DFT results

Formula & Symmetry & Case & Method & Remark & Result \\
\hline
Pd$_8$Zn$_2$As (001) & Immm & 13.2-Å-thick slab & PBEsol & - & density of states N(E) averaged over approximately E$_F$ ± 0.2 eV 0.484 states/eV per atom \\
YScGe$_2$ (010) & Pmc2$_1$ & 5.6-Å-thick slab & r2SCAN+D3(BJ)-ATM & - & density of states N(E) averaged over approximately E$_F$ ± 0.2 eV 0.909 states/eV per atom \\
Sc$_3$In$_2$Te$_6$ (110) & C2/m & 17.8-Å-thick slab & PBEsol & - & density of states N(E) averaged over approximately E$_F$ ± 0.2 eV 0.270 states/eV per atom \\
MnIr$_2$Al$_4$ & - & film, in (0001) orientation,, thickness t ≈ 13 Å (ordered-cell indices), In substitution at the outermost Al sites & LDA & - & density of states N(E) averaged over approximately E$_F$ ± 0.2 eV 0.493 states/eV per atom; DOS spin polarization near E$_F$ -34.62 %; max. atomic spin moment m$_s$ 2.905 μ_B \\
NbCrN & P4/nmm & (101) surface, 11.1 Å film & HSE06 & - & density of states N(E) averaged over approximately E$_F$ ± 0.2 eV 0.323 states/eV per atom \\
Sc$_4$SnC$_2$Se (11$\bar{2}$0) & P$\bar{6}$m2 & 3.4-Å-thick slab & r2SCAN & doubtful & density of states N(E) averaged over approximately E$_F$ ± 0.2 eV 0.047 states/eV per atom \\
Hf3Si & I4/mmm & (100) surface, 4.1 Å film & SCAN+rVV10 & - & density of states N(E) averaged over approximately E$_F$ ± 0.2 eV 1.241 states/eV per atom \\
Pd$_5$Zn$_4$Al (110) & P4/mmm & 8.8-Å-thick slab & BEEF-vdW & doubtful & density of states N(E) averaged over approximately E$_F$ ± 0.2 eV 0.304 states/eV per atom \\
BaRh$_2$Ge$_2$ (101) & I4/mmm & 7.9-Å-thick slab & HSE06 & - & density of states N(E) averaged over approximately E$_F$ ± 0.2 eV 0.477 states/eV per atom \\
LaSnSe (100) & I4/mmm & 4.2-Å-thick slab & r2SCAN+SOC & - & density of states N(E) averaged over approximately E$_F$ ± 0.2 eV 0.670 states/eV per atom \\
LaRhSb2 & P4/nmm & - & rev-vdW-DF2 & - & density of states N(E) averaged over approximately E$_F$ ± 0.2 eV 0.746 states/eV per atom \\
Mo$_2$RuNi (100) & I4/mmm & 3.8-Å-thick slab & r2SCAN & doubtful & density of states N(E) averaged over approximately E$_F$ ± 0.2 eV 0.950 states/eV per atom \\